{"formula": "CrMoN2", "sg": "Pmm2", "xc": "DFT-LDA", "remark": "doubtful", "mean density of states in a window of roughly ±0.4 eV centred on EF [states/eV per atom]": 0.612}
{"formula": "TaNbN2", "sg": "P-6m2", "xc": "PET-OMAD-S (machine-learned potential)", "average volume per atom [Å3/atom]": 10.4}